* alpha-quartz silicon(IV) oxide, Mg on the Si site adjacent to an interstitial Cu atom, most stable configuration of each charge state: r2SCAN (remark: not checked against measurements) lowest principal value of the elastic dipole (positive if it expands the crystal) (charge -1, Fermi level at the valence band top) 3.5 eV, middle principal value of the elastic dipole (positive if it expands the crystal) (charge -1, Fermi level at the valence band top) 4.1 eV, highest principal value of the elastic dipole (positive if it expands the crystal) (charge -1, Fermi level at the valence band top) 12.2 eV
* monoclinic hafnium(IV) oxide, Y on the Hf site adjacent to an interstitial H atom, most stable configuration of each charge state: DD-r²SCAN (remark: not checked against measurements) relaxation volume (charge +1, Fermi level at the valence band top) 6.5 Å³, relaxation volume (charge +1, Fermi level at the conduction band bottom) 7.7 Å³
* Hf0.5Zr0.5O2 in the orthorhombic Pbcn structure, Hf16Zr16O64 SQS supercell, one configuration, matched to the polar phase's (011) plane at +3% biaxial strain, own lowest-energy orientation: HSE06 on r²SCAN+rVV10 geometries (remark: not checked against measurements) energy relative to the polar Pca21 film 3.7 meV per formula unit
* parallel GaS homobilayer undergoing a sliding-induced stacking transition from AbbA BccB to AbbA CaaC, P = 4 GPa along the layer normal, ABC notation starting at the bottom, uppercase for anion sites: r²SCAN+rVV10 (remark: not checked against measurements) lattice constant (fixed at the lone layer's) 3.576 Å, change in the electrostatic potential step (vacuum above minus below) 56.7 mV, switchable 2D polarization (half the magnitude of the change in the vertical dipole per area) 0.251 pC/m, sliding barrier 41.89 meV per unit cell, sliding barrier per area 3.782 meV/Å², 2D elastic constant C11 of one layer 97.3 N/m
* Hf(OH)3–OHf(OH)3 + H3O⁺(aq) (Hf–O acid hydrolysis, HfO2 cluster model), 1 M etchant, +6 explicit H2O, hydrolytic cleavage: LC-ωPBE-D3(BJ)/SMD//B3LYP-D4 (remark: this method missed its lab check; the metal has fewer neighbors than in many solids, so may react far more easily than its film; the metal may hold too few waters; ωB97M-V's barriers on metals are below measured ones; forms with a further bridge, which can be much lower, were left out) Gibbs energy barrier at 25 °C (largest rise from the reactants or any minimum reached first) 63.9 kJ/mol, log10 of the Eyring rate per bond in s⁻¹ (25 °C, 1 mol/L of etchant) 1.6
* AlN:S (P63mc, [S] = 3.0×10²¹ cm⁻³, 6.25% of N sites), non-SOC calculation, ordered array of neutral impurities, host at its undoped r2SCAN lattice constants: r2SCAN (remark: not checked against measurements) calculated band gap of the undoped host 4.882 eV, calculated gap between the doped cell's filled and empty bands (at the sampled k-points) 1.064 eV
* amorphous Ga-Zn oxide (Ga:Zn = 1:5), O atom (neighbours Zn at 1.95 Å (which has 4 O), Zn at 1.95 Å (4 O), Zn at 1.96 Å (4 O), Zn at 2.05 Å (4 O)), defect-free, quenched sample 4, 1 eV broadening, energy scale calibrated to ZnO's measured peak: r²SCAN with a full core hole (remark: not checked against measurements; a learned potential made the glass) peak cross-section of the O K-edge absorption (1st of 2 peaks) 1.16 Mb, peak cross-section of the O K-edge absorption (2nd of 2 peaks) 1.09 Mb
* CH3CHOH* on CH3-precovered Ru(0001), 5.9 CH3 nm⁻², simulation cell of 1.02 nm² in the surface plane: rev-vdW-DF2 net Bader charge on the adsorbate -0.27 e, work function change on adsorption 0.01 eV, highest harmonic wavenumber of the adsorbate 3521 cm-1